Simulation summary

Formula; Symmetry; System; Method; Remark; Result
InAlPAs; P-4m2; -; DFT (PBEsol); -; enthalpy of formation -0.33 eV per atom
VIr3; Pm-3m, #221; -; HSE06 hybrid DFT; -; enthalpy of formation -0.59 eV per atom
YAsTe; P4/nmm, #129; at 3 GPa; rev-vdW-DF2; -; volume per atom 23.9 Å^3/atom
Ca2AsCl; P4/mmm; -; HSE06 hybrid DFT; -; enthalpy of formation -1.75 eV per atom
CdBeZn2O4; I-42m, #121; -; WC; doubtful: it includes the strain energy of another functional's geometry; enthalpy of formation -1.64 eV per atom
Pb5S2Se2Te; R3m, #160; +1% uniaxial strain along [0001]; HSE06 hybrid DFT; -; mean transverse strain ε_trans -0.323 %
ordered W0.75Mo0.25N; P3m1, #156; -; vdW-DF2; doubtful: it includes the strain energy of another functional's geometry; enthalpy of formation -0.23 eV per atom
Ba2Lu2O5; P4/mmm; -; DFT (PBEsol); -; "lowest Γ-point phonon frequency excluding acoustic modes (imaginary reported as negative) -34.19 cm⁻¹; average ε_∞ 4.445; long-wavelength index of refraction (isotropic average) 2.108; signed birefringence (n_ε − n_ω) 0.033"
YFe2Si2; I4/mmm; -; PET-OMAD-S (machine-learned potential); -; "isotropic shear modulus μ (Hill approximation) 77.13 GPa; isotropic Young's modulus in the Voigt–Reuss–Hill (VRH) scheme 195.9 GPa; c11 244.2 GPa; c12 82.90 GPa; c13 107.3 GPa; c33 197.1 GPa"
Nb5In; P4/mmm, #123; -; r2SCAN meta-GGA; -; volume per atom 18.6 Å^3/atom
Ga3AlBAs5; R3m, #160; -; DFT (PBEsol); doubtful: differences from other cells or methods may come from unequal k-meshes, smearings or other settings; lowest Γ-point phonon frequency excluding acoustic modes (imaginary reported as negative) 45.28 cm⁻¹
CoIr3Sb4TeSe3; R3, #146; -; HSE06 hybrid DFT; -; enthalpy of formation -0.52 eV per atom
Ge7C3; Imm2; -; PET-OMat-S (machine-learned potential); -; lowest Γ-point phonon frequency excluding acoustic modes (imaginary reported as negative) 59.69 cm⁻¹
Sr9Te2Se; C2/m; on the lattice of Ba9Te2Se; r2SCAN meta-GGA; -; DOS near E_F (about ±0.4 eV) 0.901 states/eV per atom
Ba4ZnCuO6; C2/m; -; r2SCAN meta-GGA; -; net spin moment 0.08 μ_B/atom
MgZrRu4; F-43m; +3% biaxial strain in the (001) plane, other dimensions held; r2SCAN+D3(BJ)-ATM; -; "DOS near E_F (about ±0.2 eV) 1.155 states/eV per atom; strain energy 36.83 meV atom⁻¹; average of the two in-plane principal stresses (tension taken as positive) 11.48 GPa"